Simulation summary

Task: estimate the M06-SX result for Bi2Ge3O9 (P63/m) (+1% biaxial strain in the (0001) plane).
Answer: calculated bandgap 4.92 eV

Task: estimate the HSE06 result for PbCuNi<sub>2</sub> (Fm-3m).
Answer: minimum optical phonon frequency ω<sub>min</sub> at the Γ point (imaginary modes negative) 142.3 cm⁻¹

Task: estimate the r²SCAN result for BiAsS (Pnma).
Answer: formation energy per atom -0.18 eV atom⁻¹

Task: estimate the GGA-PBEsol result for NaMnAsO4 (I-4).
Answer: single-crystal elastic constant C44 20.99 GPa, largest local spin magnetic moment μ<sub>spin</sub> 4.325 Bohr magnetons and Voigt-Reuss-Hill Poisson ratio ν<sub>VRH</sub> 0.319

Q: What does HSE06 give for GaInCu<sub>2</sub>O<sub>4</sub> (P-6m2)?
A: The formation energy per atom is -1.27 eV atom⁻¹.

Task: estimate the GGA-PBEsol result for Ni<sub>2</sub>Pd<sub>5</sub>Sb (I4/mmm).
Answer: volumetric mass density 11.29 g/cm³, mean nearest-neighbour distance 2.621 Å, unit-cell parameter a 3.973 Å, c-axis lattice parameter 14.38 Å and average nearest-neighbor distance at the 12-coordinate Ni site 2.651 Å

Task: estimate the PBEsol+DMFT result for Fe3Al (I4/mmm) (-2% biaxial strain in the (001) plane).
Answer: largest lasting magnetic moment of any d shell in the paramagnetic regime 2.166 Bohr magnetons and maximum short-time (τ = 0) d-shell moment 2.507 Bohr magnetons

Task: estimate the SevenNet-0+D3(BJ) (machine-learned potential) result for AlIn<sub>6</sub>Sb<sub>7</sub> (R3).
Answer: compression modulus 43 GPa

Q: What does GGA-PBEsol give for MnFePd2Ni4 (P4/mmm) (-0.5% biaxial strain in the (001) plane)?
A: The DOS within ~0.2 eV of E<sub>F</sub> is 0.698 states/eV per atom, the spin polarization around the Fermi energy is -40.04 %, the largest local spin magnetic moment μ<sub>spin</sub> is 3.407 Bohr magnetons, the strain energy is 0.617 meV/atom and the avg. in-plane stress (+ = tension) is -1.313 GPa.

Q: What does GGA-PBEsol give for Zn4Cd6SeSTe8 (P1) (biaxial ε∥ = -1%, (001) plane)?
A: The electron effective mass m* is 0.07 m_0.

Q: What does GGA-PBEsol give for CdAg<sub>2</sub>SiS<sub>3</sub>Te (Cm) (+2.4% biaxial strain in the (001) plane)?
A: The electron effective mass m* is 0.13 m_0.

Task: estimate the SevenNet-0+D3(BJ) (machine-learned potential) result for Cs2CdTe2 (Ibam) (remark: without LO-TO splitting).
Answer: maximum zone-center phonon frequency (no LO-TO splitting) 126 cm⁻¹

Q: What does r²SCAN give for TiRuBi<sub>2</sub>O<sub>6</sub> (R-3m) (at 4.5 GPa)?
A: The mean atomic volume is 12.4 Å³ per atom.

Task: estimate the rVV10 result for C4H6Cl10Ge4 (P-1).
Answer: mean atomic volume 19.0 Å³ per atom

Q: What does r2SCAN+D3(BJ) give for C<sub>6</sub>H<sub>2</sub>I<sub>2</sub>N<sub>2</sub>O (P2<sub>1</sub>2<sub>1</sub>2<sub>1</sub>) (remark: doubtful)?
A: The electron effective mass m* is 5.76 m_0.

Q: What does HSE12s give for RbYBiH (R3m) (on the lattice of RbInBiH)?
A: The calculated bandgap is 2.04 eV.

Q: What does AM05 give for InZn<sub>2</sub>FeN (P4/mmm) (remark: not the ground state)?
A: The DOS within ~0.2 eV of E<sub>F</sub> is 0.522 states/eV per atom, the spin polarization around the Fermi energy is 14.64 % and the largest local spin magnetic moment μ<sub>spin</sub> is 0.690 Bohr magnetons.

Q: What does r²SCAN give for Hg<sub>4</sub>ZnSe<sub>2</sub>Te<sub>3</sub> (C2/m) (on the lattice of CdHg4Se2Te3)?
A: The DOS within ~0.2 eV of E<sub>F</sub> is 0.449 states/eV per atom.

Task: estimate the GGA-PBEsol result for Ga<sub>2</sub>AgBa (Cmcm).
Answer: compression modulus 46 GPa

Task: estimate the LDA result for SnAlAuSe<sub>4</sub> (C2) (C2 order).
Answer: formation energy per atom -0.37 eV atom⁻¹

Task: estimate the r²SCAN result for GaIn<sub>2</sub>AlN<sub>4</sub> (I-4).
Answer: unit-cell parameter a 4.743 Å, c-axis lattice parameter 9.278 Å, volumetric mass density 6.084 g/cm³ and mean nearest-neighbour distance 1.971 Å

Task: estimate the GGA-PBEsol result for GaKGeO<sub>4</sub> (I-4) (I-4 order with 100% unlike pairs).
Answer: calculated bandgap 3.54 eV

Q: What does EV93 give for Sn2Ge2SeTe3 (Pm)?
A: The hole eff. mass (directional harmonic avg.) is 0.348 m_0.

Task: estimate the r2SCAN+D3(BJ) result for rubidium uranate (I4/mmm).
Answer: ε<sub>s</sub> 10.9